With a mean-field microkinetic model on optB88-vdW//rev-vdW-DF2 (worse than guessing on published processes), we obtain for thermal Ru ALD (Ru(acac)2(CO)2 + B2H6) on Ru(10-11) (doses: 10 Pa for 2 s then 100 Pa for 10 s, with 5 s purges, acac: acetylacetonate) (remark: this model missed its lab check; the precursor already loosens a ligand as it lands; the model has no sink for the precursor's carbon, so any that stays limits growth; no growth of Ru, with solid B6O favoured; that may be false, as this functional puts deposition too far uphill) a net Ru atom uptake per ALD cycle at 100 °C of 0.00 atoms/nm².